Compound; Space group; Case; Theory; Calculated band gap [eV]; experiment
TaN; P-62m; +1.6% uniaxial strain along [0001], other dimensions held; DFT-PBEsol; 0.00; unstrained TaN (ε, hexagonal, P-62m): band gap = 0 eV (a metal, no gap)
ZrMoN2; No. 123; constrained to the ZrHfN2 lattice; DFT-PBEsol; 0.00; -
Mg2SiO4; I4/mmm; at 2.5 GPa; PBE+D3(BJ); 3.85; Mg2SiO4 (forsterite, Pnma) at ambient pressure: band gap = 8.7 eV (300 K, normal-incidence specular reflectance)
InGaP2; No. 31; -; DFT (r2SCAN); 1.46; Ga0.5In0.5P (alloy, F-43m): band gap = 1.9 eV (298 K, direct, random alloy (disordered Ga/In))